Simulation summary

[PW6B95-D3(BJ)//ωB97X-D3(BJ)] gas-phase conversion of SiHCl₃ to SiHCl₂OCH₃ via protonolysis by CH₃OH with release of HCl (remark: the same calculation in ωB97M-V missed its lab check on activation energies): 298 K activation enthalpy for the singlet channel measured from the separated-reactant asymptote = 48.9 kJ/mol
[ωB97X-D3(BJ)] gaseous WCl2(NH2)⁺, triplet, cation of: amidodichlorotungsten (remark: a ground state's spin is unsure): vibrational zero-point energy = 0.764 eV, harmonic frequency of the softest vibrational mode = 57 1/cm, highest vibrational frequency in the harmonic approximation = 3565 1/cm
[optB88-vdW//rev-vdW-DF2] CuAl (C2/m, monoclinic), (100) facet, outer planes as cut: Cu/Al/Al/Cu at depths of 0.0/0.1/0.5/1.3 Å, axes: 12.1 × 4.1 × 6.9 Å (remark: not checked against measurements): workfunction = 4.22 eV
[r²SCAN + T-matrix and Boltzmann transport] cubic BAs, Fᵢ, q = -1, without phonon-carrier scattering (remark: this method missed its lab check on dopants that give free carriers): number density of defects degrading the 300 K lattice thermal conductivity by 10% = 1.4e+18 per cm³, number density of defects degrading the 300 K lattice thermal conductivity by 50% = 1.6e+19 per cm³
[PBE0-D3(BJ)] gaseous Ni(acac)2, acac: acetylacetonate (remark: a ground state's spin is unsure): total dipole moment = 0.00 D, E_HOMO = -6.22 eV, computed H-L gap = 5.15 eV, zero-point correction = 597.6 kJ/mol, entropy S°(T) at T = 298 K = 535 J/(mol K)
[RPBE//rev-vdW-DF2] HCOO on Co(0001) (remark: the same calculation in rev-vdW-DF2 missed its lab check): formation energy referenced to gas-phase H₂O, CH₄ and H₂ = 1.88 eV
[r²SCAN+rVV10] atomic F adsorbed on α-cristobalite SiO2(101) with 4.9 NH2 per nm², coverage of 0.61 nm⁻² (remark: the surface is metastable, as it has a lower form; at best metastable, as a reacted form is lower in r2SCAN+rVV10): sum of the net atomic Bader charges over the adsorbate = -0.87 e, change in vacuum level on adsorption = 0.06 eV, adsorbate spin magnetic moment from Hirshfeld partitioning (absolute value) = 0.01 μ_B
[ωB97X-D3(BJ)] gaseous CHFClI, name: chlorofluoroiodomethane: vibrational zero-point energy = 0.569 eV, harmonic frequency of the softest vibrational mode = 198 1/cm, highest vibrational frequency in the harmonic approximation = 3179 1/cm
[ωB97M-V//ωB97X-D3(BJ)] gas-phase dissociative electron attachment e⁻ + InH2(iPr) → InH(iPr) + H⁻ (remark: not checked against measurements): thermochemical threshold at 0 K = 2.23 eV
[rev-vdW-DF2//r²SCAN+rVV10] H-terminated Si(001)-(2×1) under −1.5% in-plane strain, reaction BH3(g) + H* → BH2* + H2(g) (exchange with a surface group; the two bonds swap partners) at a surface Si atom, A = 2.29 nm² per surface cell (remark: not checked against measurements; a higher saddle may lie on the way; no saddle was found): activation energy with respect to the adsorbed reactant = 0.71 eV
[r²SCAN-D4/SMD//B3LYP-D4 with no outer waters] C₂H₂N₃⁻ binding to [Ga(H₂O)₆]³⁺ in water (giving [Ga(C₂H₃N₃)(OH)(H₂O)₄]²⁺ + H₂O), ligand, in any protonation state: 1,2,4-triazole (remark: the same calculation in ωB97M-V/SMD missed its lab check; the method's mean absolute error on like measurements is 8.8 log units): binding constant expressed as log10 K at 25 °C = 20.0
[PBE0-D3(BJ)/SMD//B3LYP-D4] the aqueous cleavage of the Si-O bond of SiF3-OPO(OH)2 (a cluster model of phosphosilicate glass) by acid hydrolysis with H3O⁺, 3 further explicit waters, etchant at 1 mol/L, associative path (remark: this method missed its lab check; the change with temperature is unreliable; probably too high, as the hydronium must stay beside the bond): log₁₀(k_TST/s⁻¹) per bond (80 °C, [etchant] = 1 M) = 7.3, log₁₀(k_TST/s⁻¹) per bond (160 °C, [etchant] = 1 M) = 6.2